Simulation summary

With MACE-MPA-0+D3(BJ) (machine-learned potential), we obtain for a Se-for-Cl substitution (site 2 of 2) in ordered Cs<sub>0.5</sub>Rb<sub>0.5</sub>O<sub>3</sub>Cl [R3m] (on 1 of 6 sublattice sites) an energy of substitution of -1.86 eV.
Calculations on Sn substituting for As in LiAsF6 [R-3] (1 in 4) with PBEsol (remark: doubtful: two programs disagree under PBEsol) yield an energy of substitution of 1.75 eV.
Calculations on Si substituting for Ga (next to 3 As and 1 P) in In6Ga2PAs7 [Pm] (1 in 4) with PBEsol (remark: doubtful) yield an energy of substitution of 1.01 eV.
Calculations on a Cl-for-S substitution (site 2 of 2) in SSeSn [P3m1] (on 1 of 8 sublattice sites) with PBEsol+D3(BJ) (remark: doubtful: it includes the strain energy of another functional's geometry) yield an energy of substitution of -0.32 eV.
Calculations on a Ge-for-Si substitution in Ag<sub>2</sub>O<sub>4</sub>SiZn [Pc] (on 1 of 4 sublattice sites) with optB88-vdW (remark: doubtful: it includes the strain energy of another functional's geometry) yield an energy of substitution of 3.69 eV.
Calculations on a Co-for-In substitution in ordered In<sub>0.5</sub>Ga<sub>0.5</sub>S [P6<sub>3</sub>mc] (on 1 of 8 sublattice sites) with PBE+D3(BJ) yield an energy of substitution of 1.69 eV.
Calculations on a Bi-for-Ge substitution in Ca<sub>3</sub>GeO [Imma] (on 1 of 6 sublattice sites) with r²SCAN yield an energy of substitution of -0.07 eV.
With PBE, we obtain for a Li-for-Cd substitution in CdAl<sub>2</sub>O<sub>4</sub> (cadmium aluminum oxide) [I4<sub>1</sub>/amd] (on 1 of 4 sublattice sites) an energy of substitution of -0.25 eV.
Calculations on Si substituting for Ga (site 2 of 2) in Ga2NbSbO8 [Cm] (1 in 8) with PET-OMat-S (machine-learned potential) yield an energy of substitution of -1.76 eV.
Calculations on a Sc-for-Ti substitution in B<sub>2</sub>MgO<sub>6</sub>Ti [R-3] (on 1 of 4 sublattice sites) with MACE-MPA-0 (machine-learned potential) yield an energy of substitution of -0.10 eV.
With revPBE, we obtain for a Co-for-Mn substitution in LiMnO<sub>2</sub> (lithium manganese dioxide) [P2/c] (on 1 of 8 sublattice sites) (remark: doubtful: it includes the strain energy of another functional's geometry) an energy of substitution of 2.62 eV.
Calculations on a Zr-for-Ta substitution in C<sub>2</sub>TaV [R-3m] (on 1 of 7 sublattice sites) with SevenNet-l3i5 (machine-learned potential) yield an energy of substitution of -0.30 eV.
With PBE, we obtain for a Fe-for-Ga substitution (next to 1 As and 3 Sb) in AlAs<sub>2</sub>Ga<sub>2</sub>Sb [P3m1] (on 1 of 8 sublattice sites) (remark: doubtful) an energy of substitution of 1.43 eV.
With PBE, we obtain for Sn substituting for Sb in In3As2Sb [P3m1] (1 in 4) (remark: doubtful: it includes the strain energy of another functional's geometry) an energy of substitution of 0.64 eV.
With PBEsol, we obtain for an As-for-Si substitution in ordered Ge<sub>0.875</sub>Si<sub>0.125</sub> [R3] (on 1 of 4 sublattice sites) an energy of substitution of 0.04 eV.
With PET-OMAD-S (machine-learned potential), we obtain for a Br-for-Te substitution (site 4 of 4) in ordered Sn<sub>0.2</sub>Ge<sub>0.8</sub>S<sub>0.2</sub>Te<sub>0.8</sub> [Cm] (on 1 of 12 sublattice sites) (remark: doubtful: it includes the strain energy of another functional's geometry) an energy of substitution of -0.28 eV.